First-principles data

Crystal & Symmetry & System & Functional & Remark & Formation enthalpy [eV] \\
\hline
Mg2Zn2Se3Te & Cm & neutral Te vacancy, 32-atom cell, from the pure elements & PBEsol & - & 2.99 \\
In3Ga3N4As2 & Cm, No. 8 & point defect V(In)× (next to 3 N), 36-atom cell, chemical potentials of the pure elements & r2SCAN+D4 & - & 3.53 \\
Sr3Ag8In3 intermetallic & C2/m, No. 12 & point defect V(In)× (next to 6 Ag and 2 In), 28-atom cell, chemical potentials of the pure elements & PET-MAD-S 1.6 (machine-learned potential) & - & 1.14 \\
Ga4BAs4Sb & R3m, No. 160 & point defect V(B)×, 40-atom cell, chemical potentials of the pure elements & r2SCAN & - & 0.14 \\
ZnAl2Se4 (zinc aluminum selenide) & P-42m, No. 111 & point defect V(Al)×, 56-atom cell, chemical potentials of the pure elements & r2SCAN & - & 4.60 \\
RuRh5Pd2 intermetallic & I4/mmm, No. 139 & point defect V(Ru)×, 32-atom cell, chemical potentials of the pure elements & r2SCAN+D3(BJ)+SOC & doubtful: it includes the strain energy of another functional's geometry & 1.99 \\
VSnPtS6 (vanadium tin platinum sulfide) & Cm, No. 8 & neutral interstitial vanadium, 27-atom cell, chemical potentials of the pure elements & HSE06+D3(BJ) & doubtful: it includes the strain energy of another functional's geometry & -4.67 \\
Mg2Ga3AlO8 & C2/m & neutral O vacancy (next to 1 Al, 2 Ga and 1 Mg), 28-atom cell, from the pure elements & r2SCAN & - & 5.54 \\
TaW2S4Se2 & Cm, No. 8 & point defect V(Se)× (next to 1 Ta and 2 W), 27-atom cell, chemical potentials of the pure elements & PBEsol & doubtful: it includes the strain energy of another functional's geometry & 2.91 \\
Cd4HgS4Se & Cm, No. 8 & point defect V(S)× (site 1 of 4), 30-atom cell, chemical potentials of the pure elements & r2SCAN & - & 3.05 \\
La2RuIrP2O2 & P-4m2, No. 115 & point defect N(i)×, 32-atom cell, chemical potentials of the pure elements & PBEsol & - & 0.40 \\
Ba2Au4AgSi3 (barium gold silver silicide) & P-4m2, No. 115 & point defect Ag(Au)× (site 2 of 3), 30-atom cell, chemical potentials of the pure elements & WC & doubtful: it includes the strain energy of another functional's geometry & 0.50 \\